Task: estimate the ωB97M-V/SMD//B3LYP-D4 result for Nb-N cleavage by aqueous HF2⁻ etchant on surface-oxidized Nb nitride (surface cluster model NbO(OH)2-NHNbO(OH)2) (3 further explicit waters, etchant at 1 mol/L, a path on which the metal first binds the new group) (remark: this method missed its lab check; no saddle was found, so a constrained structure stands in for it; includes the metal's uptake of water; the metal may hold too few waters; forms with a further bridge, which can be much lower, were left out).
Answer: electronic energy of TS3 (Nb-N bond cleavage) relative to the separated reactants -160.5 kJ mol⁻¹

Q: What does ωB97M-V/SMD//B3LYP-D4 give for the reaction of HF(aq) with the low-k SiOCH model cluster Si(CH3)(OH)2-OH that cleaves the Si–O bond (3 further explicit waters, etchant at 1 mol/L, associative path) (remark: this method missed its lab check)?
A: The electronic energy of TS3 (Si-O bond cleavage) relative to the separated reactants is -31.0 kJ mol⁻¹ and the E_elec(PC) rel. to isolated reactants is -63.5 kJ mol⁻¹.

Q: What does ωB97M-V/SMD//B3LYP-D4 give for the aqueous cleavage of the Ge-O bond of Ge(OH)3-OSiH3 (a cluster model of SiGe's oxide) by HF2⁻ with NH4⁺ (3 further explicit waters, etchant at 1 mol/L, its parts already together, associative path) (remark: this method missed its lab check; the vibrations don't confirm a saddle)?
A: The electronic energy of TS3 (Ge-O bond cleavage) relative to the separated reactants is -45.6 kJ mol⁻¹.

Task: estimate the ωB97M-V/SMD//B3LYP-D4 result for the aqueous cleavage of the Si-O bond of SiF3-OAs(OH)2 (a cluster model of arsenic-doped oxide) by H3PO4 (3 further explicit waters, etchant at 1 mol/L, associative path) (remark: this method missed its lab check; a structure keeps a stray imaginary mode).
Answer: electronic energy of the hydrogen-transfer transition state (TS3) referenced to the infinitely separated reactants -48.3 kJ mol⁻¹

Q: What does ωB97M-V/SMD//B3LYP-D4 give for the aqueous cleavage of the Sn-O bond of Sn(CH3)(OH)2-OSn(OH)2CH3 (a cluster model of a tin-oxo resist) by HO2⁻ (keeping its O-O bond) (3 further explicit waters, etchant at 1 mol/L, a path on which the metal first binds the new group) (remark: this method missed its lab check; no saddle was found, so a constrained structure stands in for it; includes the metal's uptake of water; the metal may hold too few waters; forms with a further bridge, which can be much lower, were left out)?
A: The electronic energy of TS3 (Sn-O bond cleavage) relative to the separated reactants is -83.4 kJ mol⁻¹.

Q: What does ωB97M-V/SMD//B3LYP-D4 give for the aqueous cleavage of the Si-N bond of SiH3-NHSiH3 (a cluster model of hydrogen-rich nitride or polysilazane) by water (3 further explicit waters, in pure water, associative path) (remark: this method missed its lab check; a structure keeps a stray imaginary mode)?
A: The electronic energy of the third transition state relative to the separated reactants (Si-N breaks and Si-O breaks) is 39.6 kJ/mol.

Task: estimate the ωB97M-V/SMD//B3LYP-D4 result for the aqueous cleavage of the Sb-O bond of Sb(OH)2-OSb(OH)2 (a cluster model of the native oxide of a III-V compound of Sb) by HF (3 further explicit waters, etchant at 1 mol/L, associative path) (remark: this method missed its lab check; no saddle was found, so a constrained structure stands in for it).
Answer: electronic energy of TS3 (Sb-O bond cleavage) relative to the separated reactants -50.0 kJ mol⁻¹

Task: estimate the ωB97M-V/SMD//B3LYP-D4 result for the Y-O bond-breaking reaction in aqueous etching of Y silicate by the F⁻ ion (cluster model Y(OH)2(H2O)-OSi(OH)3) (3 further explicit waters, etchant at 1 mol/L, a path on which the metal first binds the new group) (remark: this method missed its lab check; the vibrations don't confirm a saddle; includes the metal's uptake of water; the metal may hold too few waters; forms with a further bridge, which can be much lower, were left out).
Answer: electronic energy of TS3 (Y-O bond cleavage) relative to the separated reactants -107.3 kJ mol⁻¹

Task: estimate the ωB97M-V/SMD//B3LYP-D4 result for the breaking of the In-Sb bond in a cluster model of InSb, InCl2(H2O)-SbH2, on reaction with HF in the aqueous phase (3 further explicit waters, etchant at 1 mol/L, a path on which the metal first binds the new group) (remark: this method missed its lab check; the vibrations don't confirm a saddle; includes the metal's uptake of water; the metal may hold too few waters).
Answer: electronic energy of TS3 (In-Sb bond cleavage) relative to the separated reactants -3.0 kJ mol⁻¹